Compound  Symmetry  System  Theory  Remark  Result
a-SiO<sub>2</sub> (4.1 Si-CH<sub>3</sub>/nm²)  -  surface O atom (bonded to 2 Si, and to Hf of the adsorbate; 1.5 Å below the adsorbate-free surface's top heavy atom; one of 2 alike) beside intact adsorbed HfCl4, coverage = 0.69/nm2  r2SCAN on r2SCAN+rVV10 geometries  one small patch, and a learned potential made the glass; at best metastable, as a reacted form is lower  ground-state partial charge on O from Bader analysis -1.61 e; q<sub>Bader</sub>(O) with the core hole (hole charge included) -0.93 e; difference between the highest and lowest initial-state O 1s shifts of like atoms 0.31 eV
baddeleyite-type HfO<sub>2</sub>  -  F<sub>O</sub>-V<sub>O</sub>, -1 charge state, on two oxygen sites, the first with 4 hafnium neighbors at 2.14–2.25 Å, the second with 3 at 2.04–2.14 Å  DFT-r2SCAN  -  average Bader charge of 2 O atoms 3.9 Å from the defect center (higher-valued of 2 types at that distance) -1.30 e; Q_O (Bader, single atom at r = 4.3 Å from the defect centre) -1.30 e; Q_O (Bader, single atom at r = 4.5 Å from the defect centre) -1.36 e; Q_Hf (Bader, single atom at r = 4.8 Å from the defect centre) 2.62 e
hexagonal La<sub>2</sub>O<sub>3</sub>  -  V<sub>O</sub>, charge 0, on the O site with 6 La at 2.73 Å, atom: O with 4 La at 2.34 to 2.44 Å, 5.1 Å from the defect  DFT-r2SCAN  leaves out electrons in basins with no nucleus  ground-state q<sub>Bader</sub>(O) -1.36 e; Bader charge difference Δq of O (defective minus pristine crystal) 0.00 e
bare monoclinic ZrO2(-111)  -  surface O atom (bonded to 3 Zr, and to Hf of the adsorbate; 0.6 Å below the adsorbate-free surface's top heavy atom) beside the adsorbed product of the step Hf(NEtMe)4 → Hf(NEtMe)3* + NEtMe*, coverage 0.75 per nm²  r2SCAN on r2SCAN+rVV10 geometries  the product may have lower forms  ground-state partial charge on O from Bader analysis -1.38 e; q<sub>Bader</sub>(O) with the core hole (hole charge included) -0.84 e
anatase TiO<sub>2</sub>  #141  Y<sub>Ti</sub>-H<sub>i</sub>, charge 0, atom: O with 1 H at 0.97 Å, 2 Ti at 2.15 to 2.16 Å and 1 Y at 2.29 Å, 1.0 Å from the defect  DFT-r2SCAN  -  ground-state q<sub>Bader</sub>(O) -1.35 e; Bader charge difference Δq of O (defective minus pristine crystal) -0.19 e
amorphous InGaZnO<sub>4</sub> bearing 6.9 OH groups per square nanometer  -  surface O atom (bonded to Ga, and to Si of the adsorbate; 0.4 Å above the adsorbate-free surface's top heavy atom) beside the adsorbed product of the step O-H* + SiMe3(NMe2) → O-SiMe3* + HNMe2, coverage = 0.86/nm2  r2SCAN on r2SCAN+rVV10 geometries  one small patch, and a learned potential made the glass; the surface is metastable, as it has a lower form; the product may have lower forms  ground-state partial charge on O from Bader analysis -1.47 e; q<sub>Bader</sub>(O) with the core hole (hole charge included) -0.83 e
amorphous Al<sub>2</sub>O<sub>3</sub> bearing 7.2 OH groups per square nanometer  -  surface O atom (bonded to 2 Al; 4.9 Å below the adsorbate-free surface's top heavy atom) beside reacted CF2 (turned into CH2F2O (with H2O from the slab, with no bond to the surface)), coverage = 0.90/nm2  r2SCAN on r2SCAN+rVV10 geometries  one small patch, and a learned potential made the glass; the surface is metastable, as it has a lower form; other products may be lower  ground-state partial charge on O from Bader analysis -1.63 e; q<sub>Bader</sub>(O) with the core hole (hole charge included) -0.91 e
rhombohedral LaAlO<sub>3</sub>  -  V<sub>La</sub>-H<sub>i</sub>, charge -2, atom: O with 2 Al at 1.87 Å and 3 La at 2.54 to 2.66 Å, 2.7 Å from the defect  DFT-r2SCAN  -  ground-state q<sub>Bader</sub>(O) -1.56 e; Bader charge difference Δq of O (defective minus pristine crystal) -0.01 e
p(2×1)-O/Mo(110) (0.5 ML, threefold hollow)  -  surface O atom (bonded to 3 Mo, and to W of the adsorbate; 0.1 Å above the adsorbate-free surface's top heavy atom) beside intact adsorbed WF6, coverage = 0.89/nm2  r2SCAN on r2SCAN+rVV10 geometries  -  ground-state partial charge on O from Bader analysis -1.17 e; q<sub>Bader</sub>(O) with the core hole (hole charge included) -0.79 e
adsorbate-free Rh(111)  -  O atom (in H2O; bonded to 2 H, and to Rh of the surface) of reacted H2O2 (split into O (on Rh) and H2O (on Rh)), coverage = 1.01/nm2  r2SCAN on r2SCAN+rVV10 geometries  other products may be lower  ground-state partial charge on O from Bader analysis -1.25 e; q<sub>Bader</sub>(O) with the core hole (hole charge included) -1.24 e; gain in QTAIM electron population of the adsorbate due to the core hole (exaggerates the charge transfer) 0.49
β-Si3N4  P63/m  Al on Si's site next to O on N's site, charge 0, on the N site with 3 Si at 1.73 Å, atom: O with 2 Si at 1.74 Å and 1 Al at 1.89 Å, part of the defect  DFT-r2SCAN  -  ground-state q<sub>Bader</sub>(O) -1.69 e